Zr in Ta at 700 K; DFT-r2SCAN; grain boundary segregation free energy -0.641 eV; most negative segregation energy -0.821 eV; volume misfit of the solute atom 3.974 Å^3
Zn (0001) contact to 1L TiS3; r²SCAN+rVV10 with HSE06 band edges (remark: this method failed a lab check: a barrier's change between two contacts, against spectra); electron injection barrier 0.217 eV; hole injection barrier 0.898 eV
In2Se3-oct on TeO2; r²SCAN+rVV10 with HSE06 band edges (remark: this method failed a lab check: barrier for holes); valence band offset of TeO2 with respect to In2Se3-oct 0.269 eV
Fm-3m MgO(100) on Im-3m Ta(100); r²SCAN+rVV10 (remark: this method missed its lab check); bulk static εr of the film material along the surface normal 9.38; optical dielectric constant of the film's bulk crystal along the film normal 3.01
monolayer ZrS2 on TaC(100); r²SCAN+rVV10 with HSE06 band edges (remark: this method failed a lab check: a barrier's change between two contacts, against spectra); electron injection barrier 0.311 eV; hole injection barrier 1.675 eV
S_Si substitutional impurity at the Ti5Si3(0001)∥Si(111) interface, 1.95×10¹⁴ per cm²; DFT-r2SCAN (remark: another sort of site lies lower; the contact is strongly strained; a lone dopant may differ; an idealized interface; this method failed its lab check); relative energy E_rel on an interior Si lattice site (main interface site taken as zero) 3.08 eV; energy at the substitutional site in the sixth Si atomic layer relative to the main interface site 2.93 eV; energy change on moving the impurity from the main interface site to a substitutional site in the third atomic layer of Si 2.24 eV; relative energy when substituting for Si in the first Si atomic layer (main interface site = 0) 0.96 eV; energy of the Si-site substitutional defect in the first atomic layer on the Ti5Si3 side, relative to the primary interface site 0.81 eV; energy at the Si site in the second atomic layer of Ti5Si3 relative to the main interface site 0.00 eV
NiGe on N-terminated diamond(111); r²SCAN with HSE06 band edges (remark: this method failed its lab check); electron injection barrier 0.54 eV; hole injection barrier 4.76 eV
amorphous La0.6B0.4O1.5 on GaN; DFT-r2SCAN (remark: a learned potential made the glass); density of the dielectric 5.107 g/cm³; ion-clamped dielectric constant of the insulator 3.511
TiAl(101) on BaO(110) (rock salt structure); r²SCAN+rVV10 (remark: this method failed its lab check); work of separation W_sep 1.76 J/m²; metal–substrate work of adhesion Wa (not exceeding 2σ_metal) 1.76 J/m²; θc 98 degrees
CoGa3 on 3C-SiC(110); DFT-r2SCAN; γ_int 2.16 J/m²
film of CuAu3 (100) [Pm-3m] on K3Sb (10-11) [P63/mmc]; r²SCAN+rVV10 with HSE06 band edges (remark: this method failed a lab check: a barrier's change between two metals on one substrate); electron injection barrier -0.19 eV; hole injection barrier 1.06 eV
I4/mmm Na2HgO2(001) on Pna21 MgGeN2(010); r²SCAN+rVV10; work of separation W_sep 0.57 J/m²; d_min (film–substrate) 2.06 angstrom; interface dipole -1.85 eV
F-43m InAs(100) on C2/m Ga2O3(100); r²SCAN+rVV10 with HSE06 band edges; valence band offset of InAs with respect to Ga2O3 3.35 eV; conduction band offset of InAs with respect to Ga2O3 -0.52 eV
amorphous MgSiO3 on GaAs; dielectric-dependent PBE0 (remark: a learned potential made the glass; this method failed its lab check); theoretical insulator band gap 7.860 eV
AlGaN2 (0001)–Rh2Si interface; r²SCAN with HSE06 band edges (remark: this method failed its lab check); electron injection barrier 2.13 eV; hole injection barrier 2.05 eV
film of Cu2GeTe3 (121) [Imm2] on Sr4As2O (101) [I4/mmm]; r²SCAN+rVV10 with HSE06 band edges (remark: this method failed a lab check: a barrier's change between two metals on one substrate); electron injection barrier 1.42 eV; hole injection barrier 0.33 eV